Computed values

a-InGaZnO₄ cooled at a rate of 3 × 10¹² K/s, O atom (of a hydroxyl; neighbours Ga at 1.88 Å (which has 4 O), Zn at 2.09 Å (4 O), Zn at 2.39 Å (4 O); H at 0.974 Å; 0.97 Å from the defect) at interstitial H (charge +1; as a hydroxyl; nearest metals Zn at 2.6 Å, Ga at 2.6 Å, Zn at 2.7 Å, In at 2.8 Å and In at 3.2 Å), broadened by 1 eV, energy scale aligned to the experimental peak of ZnO; r2SCAN with a full core hole (remark: not checked against measurements; a learned potential made the glass; includes a lasting rearrangement of the glass); oxygen K-edge photoabsorption cross section at peak 1 of 2: 1.31 Mb; σ_peak (O K-edge, 2nd of 2 peaks): 0.85 Mb
gallium zinc oxide (amorphous, 1 Ga per 1 Zn), O atom (neighbours Ga at 1.91 Å (which has 5 O), Zn at 2.01 Å (5 O), Zn at 2.06 Å (4 O), Zn at 2.07 Å (4 O); 2.72 Å from the defect) at an O vacancy (charge 0; the missing O was bonded to 2 Ga and 1 Zn; nearest metals Ga at 1.5 Å, Ga at 1.6 Å, Zn at 2.3 Å, Zn at 3.3 Å and Ga at 3.6 Å), broadened by 1 eV, energy scale aligned to the experimental peak of ZnO; LAK with a full core hole on r2SCAN geometries (remark: not checked against measurements; a learned potential made the glass); oxygen K-edge photoabsorption cross section at peak 1 of 2: 1.23 Mb; σ_peak (O K-edge, 2nd of 2 peaks): 0.73 Mb